Simulation summary

1. Ba-Y-Zn compound BaYZn2 in P4/mmm, No. 123: DFT (r2SCAN) unscreened Drude plasma energy 4.12 eV, minimum principal-axis bare plasma energy ħω_p,min 3.19 eV, position of the lowest plasmon resonance 10.71 eV, −ε′/ε″ (633 nm) 0.12, opaque-surface solar absorptance α_sol 43 %, luminous transmittance T_lum for a 10 nm thin film 29 %
2. Pd6Cu2Si in P42/mnm: DFT (r2SCAN) unscreened Drude plasma energy 4.39 eV, minimum principal-axis bare plasma energy ħω_p,min 3.92 eV, −ε′/ε″ (633 nm) 0.45, opaque-surface solar absorptance α_sol 34 %, luminous transmittance T_lum for a 10 nm thin film 26 %, width of the hyperbolic region 0.00 eV
3. Ca-Cu compound Ca4Cu in C2/m, No. 12: DFT (r2SCAN) unscreened Drude plasma energy 3.15 eV, minimum principal-axis bare plasma energy ħω_p,min 2.98 eV, position of the lowest plasmon resonance 8.90 eV, −ε′/ε″ (633 nm) 2.2, opaque-surface solar absorptance α_sol 25 %, luminous transmittance T_lum for a 10 nm thin film 64 %
4. ordered ZrGe0.5Si0.5 in P21/m, No. 11: DFT (r2SCAN) unscreened Drude plasma energy 2.62 eV, minimum principal-axis bare plasma energy ħω_p,min 2.55 eV, position of the lowest plasmon resonance 17.78 eV, opaque-surface solar absorptance α_sol 46 %, luminous transmittance T_lum for a 10 nm thin film 28 %, width of the hyperbolic region 0.00 eV
5. Sc-Mg-Au compound ScMg2Au in F-43m, No. 216: DFT (r2SCAN) unscreened Drude plasma energy 3.25 eV, position of the lowest plasmon resonance 11.97 eV, interband absorption onset energy 0.53 eV, −ε′/ε″ (633 nm) 0.15, opaque-surface solar absorptance α_sol 46 %, luminous transmittance T_lum for a 10 nm thin film 38 %
6. Ba-Rh compound BaRh in Cmcm, No. 63: DFT (r2SCAN) unscreened Drude plasma energy 3.05 eV, minimum principal-axis bare plasma energy ħω_p,min 2.00 eV, position of the lowest plasmon resonance 8.15 eV, opaque-surface solar absorptance α_sol 53 %, luminous transmittance T_lum for a 10 nm thin film 28 %, width of the hyperbolic region 0.20 eV
7. PdZn2Al in P63/mmc: DFT (r2SCAN) unscreened Drude plasma energy 6.90 eV, minimum principal-axis bare plasma energy ħω_p,min 5.63 eV, position of the lowest plasmon resonance 14.98 eV, −ε′/ε″ (633 nm) 0.01, opaque-surface solar absorptance α_sol 37 %, luminous transmittance T_lum for a 10 nm thin film 28 %
8. VMoB4 in Immm: DFT (r2SCAN) unscreened Drude plasma energy 5.74 eV, minimum principal-axis bare plasma energy ħω_p,min 5.37 eV, −ε′/ε″ (633 nm) 1.0, opaque-surface solar absorptance α_sol 28 %, luminous transmittance T_lum for a 10 nm thin film 26 %, width of the hyperbolic region 0.00 eV